Simulation summary

With PBEsol on rescaled r2SCAN geometries, we obtain for a suspended (110)-oriented film, 1.12 nm in thickness, of W (No. 229) (slab of 5 atomic layers, ordered F adlayer (7 atoms/nm²) on the top surface, 300 K, transport along [001]) (remark: not checked against measurements) a ballistic conductance per width (Fermi level shifted by -0.2 eV) of 14.1 G₀/nm, a ballistic conductance per width (Fermi level shifted by -0.1 eV) of 14.1 G₀/nm, a ballistic conductance per width (Fermi level shifted by +0.1 eV) of 15.6 G₀/nm and a ballistic conductance per width (Fermi level shifted by +0.2 eV) of 16.9 G₀/nm. Calculations on a suspended (0001)-oriented film, 1.08 nm in thickness, of Os (No. 194) (slab of 5 atomic layers, ordered H adlayer (7.7 atoms/nm²) on the top surface, 300 K, transport along [112̄0]) with PBEsol + non-self-consistent spin-orbit coupling on rescaled r2SCAN geometries (remark: not checked against measurements) yield a ballistic conductance per width (Fermi level shifted by -0.2 eV) of 15.6 G₀/nm, a ballistic conductance per width (Fermi level shifted by -0.1 eV) of 16.3 G₀/nm, a ballistic conductance per width (Fermi level shifted by +0.1 eV) of 17.5 G₀/nm and a ballistic conductance per width (Fermi level shifted by +0.2 eV) of 17.7 G₀/nm. Calculations on a suspended (0001)-oriented film, 3.94 nm in thickness, of Ti (No. 194) (17 atomic layers thick, [11̄00] transport direction, T = 300 K) with PBEsol on rescaled r2SCAN geometries (remark: not checked against measurements; functionals differ widely on its moments) yield a ballistic conductance per width of 35.2 G₀/nm, a ballistic conductance per cross-sectional area of 0.699 ×10¹⁵ S/m², a ratio to the bulk's ballistic conductance per area of 1.11, a ratio to the bulk's conductivity (at the same constant relaxation time) of 0.947 and a share of the ballistic conductance in the majority spin channel of 50 %. With DFT-r2SCAN, we obtain for a suspended (110)-oriented film, 0.44 nm in thickness, of Ru₂Al₃ (No. 139) (2 atomic layers thick, [11̄1̄] transport direction, T = 300 K) (remark: not checked against measurements; magnetic here, unlike the bulk, perhaps spuriously; functionals differ widely on its moments) a ballistic conductance per width (Fermi level shifted by -0.2 eV) of 4.02 G₀/nm, a ballistic conductance per width (Fermi level shifted by -0.1 eV) of 3.94 G₀/nm, a ballistic conductance per width (Fermi level shifted by +0.1 eV) of 3.54 G₀/nm and a ballistic conductance per width (Fermi level shifted by +0.2 eV) of 2.90 G₀/nm. With DFT-r2SCAN, we obtain for a free-standing 0.62 nm thick (110) film of CoSi (P213) (12 atomic layers, both faces Si-terminated and cut 0.58 Å above the next Co/Si layer, with 3.7 O atoms/nm² adsorbed in an ordered layer on the top face, 300 K, current along [1-10]) (remark: not checked against measurements; magnetic here, unlike the bulk, perhaps spuriously; functionals differ widely on its moments) a ballistic conductance per width (Fermi level shifted by -0.2 eV) of 2.25 G₀/nm, a ballistic conductance per width (Fermi level shifted by -0.1 eV) of 1.31 G₀/nm, a ballistic conductance per width (Fermi level shifted by +0.1 eV) of 0.810 G₀/nm and a ballistic conductance per width (Fermi level shifted by +0.2 eV) of 1.59 G₀/nm. With PBEsol on rescaled r2SCAN geometries, we obtain for a suspended (110)-oriented film, 1.14 nm in thickness, of Cu (No. 225) (slab of 9 atomic layers, ordered O adlayer (5.5 atoms/nm²) on the top surface, 300 K, transport along [11̄0]) (remark: not checked against measurements) a ballistic conductance per width (Fermi level shifted by -0.2 eV) of 8.62 G₀/nm, a ballistic conductance per width (Fermi level shifted by -0.1 eV) of 8.88 G₀/nm, a ballistic conductance per width (Fermi level shifted by +0.1 eV) of 10.6 G₀/nm and a ballistic conductance per width (Fermi level shifted by +0.2 eV) of 10.1 G₀/nm. With RPBE on rescaled r2SCAN geometries, we obtain for a free-standing 1.05 nm thick (10-11) film of Re (P63/mmc) (10 atomic layers, both faces Re-terminated and cut 0.35 Å above the next layer, 300 K, current along [11-2-3]) (remark: not checked against measurements) a ballistic conductance per width (Fermi level shifted by -0.2 eV) of 11.5 G₀/nm, a ballistic conductance per width (Fermi level shifted by -0.1 eV) of 10.3 G₀/nm, a ballistic conductance per width (Fermi level shifted by +0.1 eV) of 9.06 G₀/nm and a ballistic conductance per width (Fermi level shifted by +0.2 eV) of 11.1 G₀/nm. Calculations on a free-standing 0.73 nm thick (100) film of PtAl (P213) (6 atomic layers, both faces Al/Pt-terminated and cut 0.92 Å above the next Al/Pt layer, with 4.2 O atoms/nm² adsorbed in an ordered layer on the top face, 300 K, current along the more conductive in-plane <100> axis) with PBEsol + non-self-consistent spin-orbit coupling on rescaled r2SCAN geometries (remark: not checked against measurements) yield a ballistic conductance per width (Fermi level shifted by -0.2 eV) of 2.97 G₀/nm, a ballistic conductance per width (Fermi level shifted by -0.1 eV) of 2.92 G₀/nm, a ballistic conductance per width (Fermi level shifted by +0.1 eV) of 2.46 G₀/nm and a ballistic conductance per width (Fermi level shifted by +0.2 eV) of 1.86 G₀/nm. With DFT-r2SCAN, we obtain for a suspended (110)-oriented film, 1.14 nm in thickness, of WSi₂ (No. 139) (slab of 5 atomic layers, ordered Cl adlayer (5.6 atoms/nm²) on the top surface, 300 K, transport along [11̄0]) (remark: not checked against measurements) a ballistic conductance per width of 6.06 G₀/nm, a ballistic conductance per cross-sectional area of 0.413 ×10¹⁵ S/m², a ratio to the bulk's ballistic conductance per area of 3.15, a ratio to the bulk's conductivity (at the same constant relaxation time) of 1.63 and a ratio to the clean film's ballistic conductance (along the same crystal direction) of 0.986. Calculations on a suspended (0001)-oriented film, 1.19 nm in thickness, of Co (No. 194) (slab of 6 atomic layers, ordered F adlayer (9.6 atoms/nm²) on the top surface, 300 K, transport along [11̄00]) with RPBE on rescaled PBEsol geometries (remark: not checked against measurements) yield a ballistic conductance per width of 15.0 G₀/nm, a ballistic conductance per cross-sectional area of 0.953 ×10¹⁵ S/m², a ratio to the bulk's ballistic conductance per area of 0.920, a ratio to the bulk's conductivity (at the same constant relaxation time) of 0.883 and a share of the ballistic conductance in the majority spin channel of 44 %. Calculations on a suspended (101)-oriented film, 0.38 nm in thickness, of W₂N (No. 141) ([010] transport at 300 K, slab of 6 atomic layers with two tungsten-terminated surfaces, each cleaved 0.94 Å above the subsurface N/W layer) with PBEsol on rescaled r2SCAN geometries (remark: not checked against measurements) yield a ballistic conductance per width (Fermi level shifted by -0.2 eV) of 3.22 G₀/nm, a ballistic conductance per width (Fermi level shifted by -0.1 eV) of 3.03 G₀/nm, a ballistic conductance per width (Fermi level shifted by +0.1 eV) of 3.57 G₀/nm and a ballistic conductance per width (Fermi level shifted by +0.2 eV) of 3.51 G₀/nm. Calculations on a suspended (112̄0)-oriented film, 2.94 nm in thickness, of TaN (No. 187) (20 atomic layers thick, [11̄00] transport direction, T = 300 K) with RPBE on rescaled r2SCAN geometries (remark: not checked against measurements) yield a ballistic conductance per width of 2.90 G₀/nm, a ballistic conductance per cross-sectional area of 0.0759 ×10¹⁵ S/m², a ratio to the bulk's ballistic conductance per area of 1.84, a ratio to the bulk's conductivity (at the same constant relaxation time) of 1.20 and a share of the ballistic conductance in the majority spin channel of 62 %. Calculations on a suspended (100)-oriented film, 1.95 nm in thickness, of OsAl (No. 221) (thickness 13 atomic layers, two Al-terminated surfaces, T = 300 K, I ∥ [011]) with DFT-r2SCAN (remark: not checked against measurements) yield a ballistic conductance per width (Fermi level shifted by -0.2 eV) of 29.0 G₀/nm, a ballistic conductance per width (Fermi level shifted by -0.1 eV) of 28.3 G₀/nm, a ballistic conductance per width (Fermi level shifted by +0.1 eV) of 24.7 G₀/nm and a ballistic conductance per width (Fermi level shifted by +0.2 eV) of 21.8 G₀/nm. With PBEsol on rescaled r2SCAN geometries, we obtain for a suspended (111)-oriented film, 1.09 nm in thickness, of Nb₃Al (No. 223) (thickness 15 atomic layers, two Al-terminated surfaces, T = 300 K, I ∥ [12̄1]) (remark: not checked against measurements) a ballistic conductance per width of 3.29 G₀/nm, a ballistic conductance per cross-sectional area of 0.236 ×10¹⁵ S/m², a ratio to the bulk's ballistic conductance per area of 0.236 and a ratio to the bulk's conductivity (at the same constant relaxation time) of 0.110. With DFT-r2SCAN, we obtain for a free-standing 3.1 nm thick (110) film of ScAl (Pm-3m) (13 atomic layers, 300 K, current along [001]) (remark: not checked against measurements) a ballistic conductance per width (Fermi level shifted by -0.2 eV) of 15.0 G₀/nm, a ballistic conductance per width (Fermi level shifted by -0.1 eV) of 14.8 G₀/nm, a ballistic conductance per width (Fermi level shifted by +0.1 eV) of 15.6 G₀/nm and a ballistic conductance per width (Fermi level shifted by +0.2 eV) of 15.9 G₀/nm. Calculations on a suspended (110)-oriented film, 1.16 nm in thickness, of Al₂Sc (No. 227) (thickness 9 atomic layers, two Al-terminated surfaces, T = 300 K, I ∥ [11̄0]) with RPBE on rescaled r2SCAN geometries (remark: not checked against measurements) yield a ballistic conductance per width of 6.36 G₀/nm, a ballistic conductance per cross-sectional area of 0.421 ×10¹⁵ S/m², a ratio to the bulk's ballistic conductance per area of 0.789 and a ratio to the bulk's conductivity (at the same constant relaxation time) of 0.705. With PBEsol on rescaled r2SCAN geometries, we obtain for a free-standing 0.73 nm thick (100) film of OsSi (Pm-3m) (5 atomic layers, both faces Si-terminated, 300 K, current along [010]) (remark: not checked against measurements; a lower magnetic state may have been missed; functionals differ widely on its moments) a ballistic conductance per width of 9.34 G₀/nm, a ballistic conductance per cross-sectional area of 0.986 ×10¹⁵ S/m², a ratio to the bulk's ballistic conductance per area of 2.22 and a ratio to the bulk's conductivity (at the same constant relaxation time) of 0.738. Calculations on a free-standing 1.84 nm thick (110) film of Ni (Fm-3m) (15 atomic layers, 300 K, current along [1-10]) with r2SCAN on rescaled PBEsol geometries (remark: not checked against measurements) yield a ballistic conductance per width (Fermi level shifted by -0.2 eV) of 33.7 G₀/nm, a ballistic conductance per width (Fermi level shifted by -0.1 eV) of 34.8 G₀/nm, a ballistic conductance per width (Fermi level shifted by +0.1 eV) of 36.9 G₀/nm and a ballistic conductance per width (Fermi level shifted by +0.2 eV) of 37.3 G₀/nm. Calculations on a suspended (010)-oriented film, 3 nm in thickness, of NiSi (No. 62) (slab of 18 atomic layers, ordered N adlayer (3.5 atoms/nm²) on the top surface, 300 K, transport along [100]) with PBEsol on rescaled r2SCAN geometries (remark: not checked against measurements) yield a ballistic conductance per width of 20.2 G₀/nm, a ballistic conductance per cross-sectional area of 0.521 ×10¹⁵ S/m², a ratio to the bulk's ballistic conductance per area of 0.797, a ratio to the bulk's conductivity (at the same constant relaxation time) of 0.635 and a ratio to the clean film's ballistic conductance (along the same crystal direction) of 0.903. With PBEsol on rescaled r2SCAN geometries, we obtain for a suspended (111)-oriented film, 3.1 nm in thickness, of TiSi₂ (No. 70) (a < b < c, 50 atomic layers thick, both surfaces Si-terminated, cut 0.28 Å above the next Si plane, T = 300 K, transport along [11̄0]) (remark: not checked against measurements; partly reconstructed from the ideal cut) a ballistic conductance per width (Fermi level shifted by -0.2 eV) of 20.9 G₀/nm, a ballistic conductance per width (Fermi level shifted by -0.1 eV) of 20.1 G₀/nm, a ballistic conductance per width (Fermi level shifted by +0.1 eV) of 16.4 G₀/nm and a ballistic conductance per width (Fermi level shifted by +0.2 eV) of 13.9 G₀/nm. Calculations on a suspended (001)-oriented film, 4.12 nm in thickness, of NbAs (No. 109) (thickness: 28 atomic layers, termination: asymmetric (Nb on top), temperature: 300 K, transport axis: in-plane <100> with the higher conductance) with RPBE on rescaled r2SCAN geometries (remark: not checked against measurements) yield a ballistic conductance per width of 8.51 G₀/nm, a ballistic conductance per cross-sectional area of 0.159 ×10¹⁵ S/m², a ratio to the bulk's ballistic conductance per area of 2.96, a ratio to the bulk's conductivity (at the same constant relaxation time) of 2.34 and a share of the ballistic conductance in the majority spin channel of 48 %. Calculations on a free-standing 0.83 nm thick (110) film of PtAl2 (Fm-3m) (4 atomic layers, 300 K, current along [001]) with PBEsol + non-self-consistent spin-orbit coupling on rescaled r2SCAN geometries (remark: not checked against measurements) yield a ballistic conductance per width (Fermi level shifted by -0.2 eV) of 6.37 G₀/nm, a ballistic conductance per width (Fermi level shifted by -0.1 eV) of 6.68 G₀/nm, a ballistic conductance per width (Fermi level shifted by +0.1 eV) of 5.56 G₀/nm and a ballistic conductance per width (Fermi level shifted by +0.2 eV) of 5.49 G₀/nm.